Simulation summary

RPBE//rev-vdW-DF2 run on C2H2 adsorbate on a Ni/Si-terminated NiSi(010) slab (bulk axes b < a < c) (remark: the same calculation in rev-vdW-DF2 missed its lab check on binding energies) finished: harmonic free energy of adsorption at 10 Pa (200 °C) = -0.86 eV, harmonic free energy of adsorption at 10 Pa (300 °C) = -0.60 eV, harmonic free energy of adsorption at 10 Pa (400 °C) = -0.34 eV
optB88-vdW//rev-vdW-DF2 run on cyclic surface species cyclo[CH(CH3)CH2CH2CH2CH2] on the mixed hafnium/nitrogen-terminated HfN(100) face (remark: the same calculation in rev-vdW-DF2 missed its lab check on binding energies; the program warned about an electronic state) finished: harmonic free energy of adsorption at 10 Pa (200 °C) = 0.48 eV, harmonic free energy of adsorption at 10 Pa (300 °C) = 0.72 eV, harmonic free energy of adsorption at 10 Pa (400 °C) = 0.96 eV
rev-vdW-DF2 run on N2/Co(0001) adsorption system (remark: this method missed its lab check on binding energies) finished: harmonic free energy of adsorption at 10 Pa (200 °C) = 0.51 eV, harmonic free energy of adsorption at 10 Pa (300 °C) = 0.73 eV, harmonic free energy of adsorption at 10 Pa (400 °C) = 0.95 eV
rev-vdW-DF2 run on MoOBr2/Mo(321) adsorption system (remark: this method missed its lab check on binding energies; a pose with a barely broken bond is lower; some starts fell apart, so it may be short-lived) finished: harmonic free energy of adsorption at 10 Pa (200 °C) = -4.95 eV, harmonic free energy of adsorption at 10 Pa (300 °C) = -4.64 eV, harmonic free energy of adsorption at 10 Pa (400 °C) = -4.34 eV
rev-vdW-DF2 run on MoOCl3/t-MoSi2(112) (Si-terminated) (remark: this method missed its lab check on binding energies; some starts fell apart, so it may be short-lived) finished: harmonic free energy of adsorption at 10 Pa (200 °C) = -1.61 eV, harmonic free energy of adsorption at 10 Pa (300 °C) = -1.30 eV, harmonic free energy of adsorption at 10 Pa (400 °C) = -0.99 eV
optB88-vdW//rev-vdW-DF2 run on H2 adsorbed on Al-terminated γ-TiAl(110) (remark: the same calculation in rev-vdW-DF2 missed its lab check on binding energies) finished: harmonic free energy of adsorption at 10 Pa (200 °C) = 0.64 eV, harmonic free energy of adsorption at 10 Pa (300 °C) = 0.78 eV, harmonic free energy of adsorption at 10 Pa (400 °C) = 0.91 eV
rev-vdW-DF2 run on WOF4/W(110) adsorption system (remark: this method missed its lab check on binding energies) finished: harmonic free energy of adsorption at 10 Pa (200 °C) = -1.52 eV, harmonic free energy of adsorption at 10 Pa (300 °C) = -1.24 eV, harmonic free energy of adsorption at 10 Pa (400 °C) = -0.97 eV
rev-vdW-DF2 run on Cu(hfac)2 adsorbed on Al-terminated θ-CuAl2(001), hfac: hexafluoroacetylacetonate (remark: this method missed its lab check on binding energies) finished: harmonic free energy of adsorption at 10 Pa (200 °C) = -4.64 eV, harmonic free energy of adsorption at 10 Pa (300 °C) = -4.31 eV, harmonic free energy of adsorption at 10 Pa (400 °C) = -3.98 eV